- PbSe (Cmcm, orthorhombic), sheet, 3 layers thick: rev-vdW-DF2 calculated band gap 0.97 eV; vs lab value: bulk PbSe (phase not stated): band gap 0.26 eV (direct, at L point)
- Ga8Te4Se3S (P3m1): PBE+D3(BJ) atomic volume 26.8 A^3/atom
- CdZnMgO$_{3}$ (Cm, monoclinic): SevenNet-l3i5 (machine-learned potential) polycrystalline shear modulus in the Voigt-Reuss-Hill approximation 32.33 GPa, Young's modulus E in the Hill approximation 88.36 GPa, highest phonon frequency at q = 0 for the cell used in the calculation 548.5 cm⁻¹, mixing energy relative to MgZn$_{2}$O$_{3}$ and MgCd$_{2}$O$_{3}$ in the Cm structure 6.104 meV atom⁻¹
- Al$_{10}$WNb (P312, trigonal): r2SCAN (remark: doubtful) near-Fermi-level density of states (DOS, window half-width ≈ 0.4 eV) 0.266 states/eV per atom
- Sn$_{2}$CdMgSi$_{4}$O$_{12}$ (C2, monoclinic): HSE06@PBE calculated band gap 4.42 eV
- Ti$_{2}$ZrHfMg$_{2}$O$_{10}$ (Cm, monoclinic): r2SCAN mass density 4.826 g/cm3, average nearest-neighbor distance ⟨d$_{NN}$⟩ 1.956 Å, length of lattice vector a 10.02 Å, unit-cell parameter b 3.865 Å, c lattice constant 10.20 Å, lattice parameter β (conventional cell) 90.24 °
- β-NiAs$_{2}$, (100) surface plane, film thickness 9.3 Å: LDA surface energy 1.61 J/m2
- BiSbAs$_{2}$O$_{10}$ (P-1, triclinic), $\mathrm{V_{O}}$[0] defect (site 3 of 5), periodic cell with 28 atoms: SCAN calculated largest energy gap near the Fermi level 1.108 eV, calculated energy gap between occupied and unoccupied states 1.108 eV
- Ga$_{2}$InSbAs$_{2}$ (P3m1, trigonal), $\mathrm{Ga_{As}}$[0] defect (next to 3 Ga and 1 In), periodic cell with 24 atoms: PBEsol mean radial shift ⟨Δr⟩ of the defect's first neighbours (negative if inward) -0.055 Å, greatest distance moved by any host atom 0.083 Å
- MoS2, neutral S-on-Mo antisite in a sheet, under -2.4% of biaxial strain in its plane, 36-atom cell: RPBE CBM depth below vacuum 4.83 eV
- ε-FeSi (P2$_{1}$3, cubic), $\mathrm{P_{Si}}$ defect, dopant: P, 12.5%: PBEsol length of lattice vector a 4.417 Å, mean dopant–neighbour distance over the 13 closest atoms 2.536 Å, atomic volume change ΔΩ/Ω$_{0}$ -0.402 %
- NiLaBN (P4/nmm, tetragonal), $\mathrm{B_{Ni}}$[0] defect, periodic cell with 32 atoms: PBE near-Fermi-level density of states (DOS, window half-width ≈ 0.4 eV) 0.361 states/eV per atom